{"compound": "Co6FeTi5", "space_group": "Immm", "method": "r2SCAN", "C11 [GPa]": 297, "C12 [GPa]": 110, "C13 [GPa]": 92.8, "C22 [GPa]": 278, "C23 [GPa]": 111, "C33 [GPa]": 299}
{"compound": "PaTlCl6", "space_group": "R-3", "method": "r²SCAN+rVV10", "avg. Bader vol. (Tl) [Å^3]": 32.5, "avg. Bader vol. (Pa) [Å^3]": 17.6, "avg. Bader vol. (Cl) [Å^3]": 33.3}
{"compound": "Al2PtFe", "space_group": "P4/mmm", "method": "r2SCAN", "position of the reflectivity dip [nm]": 660, "dip reflectivity R_dip [%]": 44}
{"compound": "NH4InCl4", "space_group": "I41/a", "method": "r²SCAN+rVV10", "E(VB) − E(VB−1) [eV]": 0.00}